HSEsol gives SnPt<sub>3</sub>Ge<sub>2</sub> (space group P6/mmm, #191) (remark: doubtful) an electronic density of states near the Fermi level (within about 0.2 eV) of 0.300 states/eV per atom.
r2SCAN meta-GGA predicts that RuO2 (space group P42/mnm) (+3% biaxial strain in the (110) plane, other dimensions held) has an electronic density of states near the Fermi level (within about 0.2 eV) of 0.530 states/eV per atom, a direction-averaged Drude plasma frequency of 3.247 eV, an orientationally averaged ρλ figure of merit of 15.09 10⁻¹⁶ Ω m², an E<sub>strained</sub> − E<sub>unstrained</sub> of 40.74 meV per atom and an average in-plane stress (tensile positive) of 19.38 GPa. Experimentally, unstrained RuO2 (P42/mnm) has a plasma energy of 5.22 eV (Drude term of Drude-Lorentz fit, bulk).
DFT (PBEsol) gives Zr<sub>2</sub>WN (space group P6<sub>3</sub>/mmc, #194) an electronic density of states near the Fermi level (within about 0.2 eV) of 0.804 states/eV per atom.
optB86b-vdW gives TiNbAlC (space group P-3m1, #164) an electronic density of states near the Fermi level (within about 0.2 eV) of 0.311 states/eV per atom.
r2SCAN meta-GGA gives Sc4AgZn (space group P4/mmm) an electronic density of states near the Fermi level (within about 0.2 eV) of 1.478 states/eV per atom, a direction-averaged Drude plasma frequency of 2.804 eV, a free-carrier plasma energy in the ab plane of 2.923 eV, a Drude ħω_p (c-axis component) of 2.550 eV, an orientationally averaged ρλ figure of merit of 15.79 10⁻¹⁶ Ω m² and a resistivity–mean free path product in the basal plane of 14.90 10⁻¹⁶ Ω m².
WC predicts that Sc<sub>3</sub>Sb<sub>2</sub>Se (space group Immm, #71) has an electronic density of states near the Fermi level (within about 0.2 eV) of 0.392 states/eV per atom.
DFT-LDA predicts that TiNbC2 (space group R3m) has an electronic density of states near the Fermi level (within about 0.2 eV) of 0.456 states/eV per atom and a mean magnitude of the group velocity on the Fermi surface of 3.304 10⁵ m/s.
LDA (VWN) predicts that TiIr<sub>6</sub>Rh (space group Fm-3m, #225) (remark: doubtful) has an electronic density of states near the Fermi level (within about 0.2 eV) of 0.737 states/eV per atom.
AM05 gives MgLaYAl (space group F-43m, #216) an electronic density of states near the Fermi level (within about 0.2 eV) of 0.689 states/eV per atom and a mean magnitude of the group velocity on the Fermi surface of 2.773 10⁵ m/s.
DFT (PBEsol) gives Nb2MoAl (space group P42/mmc) (on the lattice of V2MoAl) an electronic density of states near the Fermi level (within about 0.2 eV) of 0.971 states/eV per atom.
HSE06 hybrid DFT predicts that B2 VRu has an electronic density of states near the Fermi level (within about 0.2 eV) of 1.171 states/eV per atom and a mean magnitude of the group velocity on the Fermi surface of 4.053 10⁵ m/s.
r2SCAN meta-GGA predicts that B19 WIr ((001)-plane biaxial strain: +0.8%) has an electronic density of states near the Fermi level (within about 0.2 eV) of 0.588 states/eV per atom, a mean magnitude of the group velocity on the Fermi surface of 6.030 10⁵ m/s, an E<sub>strained</sub> − E<sub>unstrained</sub> of 4.233 meV per atom and an average in-plane stress (tensile positive) of 5.861 GPa.